Calculated properties

r2SCAN+rVV10 gives a Pca2_1 Hf₀.₅Zr₀.₅O₂ (111) slab in vacuum (5 cation layers) (polar axis c, Hf and Zr in alternate planes, at -1.5% biaxial strain, with 1 × (OH⁻ added on the positive face and H⁺ added on the negative face) per 44 Å² cell) (remark: the same calculation in HSE06 missed its lab check; sensitive to the arrangement of H; the k-mesh can miss a band edge) an IP (bulk VBM, P⁺ surface) of 6.95 eV and a bulk-referenced IP on the negative side of the polarization of 6.54 eV.
HSE06 on r2SCAN+rVV10 geometries gives a freestanding HfO₂ membrane with (001) faces and 6 cation layers, derived from the monoclinic P21/c polymorph (biaxially strained by -1.5%, no adsorbates) (remark: this method missed its lab check; the k-mesh can miss a band edge) an ionisation energy from the bulk band edge (mean of both faces) of 8.64 eV.